With B3LYP-D4/C-PCM with 12 explicit outer waters, we obtain for aqueous [CoCl2(H2O)4] (octahedral, quartet) a mean bond length from Co to Cl of 2.563 Å, a mean bond length from Co to water of 2.119 Å, a number of hydrogen bonds donated to the outer waters of 8 and a number of hydrogen bonds accepted from the outer waters of 8.